* WF4(OH)⁻ formation by electron attachment to gas-phase WF5(OH) with loss of a neutral fluorine atom: CCSD(T)//ωB97X-D3(BJ) (remark: not checked against measurements; a large triples correction; a ground state's spin is unsure) thermochemical onset at 0 K 2.81 eV
* MoC (P-6m2), Ni migration by the vacancy mechanism, on Mo's site, paired with a vacancy of Mo: r2SCAN meta-GGA Bader charge of Ni in the lowest-energy configuration 0.51 e, local magnetic moment on Ni in the most stable configuration 0 μB, ΔV_rel (ground state) -3.9 Å³, shortest Ni-C distance in the lowest-energy state 2.02 Å